We ran r²SCAN+rVV10 on HfCl4 adsorbed on Ru(0001) precovered with 1 ML H in fcc hollows (coverage 0.99 per nm², intact) and found that its minimum nonbonded Cl(ads)···Ru(surf) distance is 3.90 angstrom and its largest Δr(Hf–Cl) upon adsorption is 0.004 angstrom.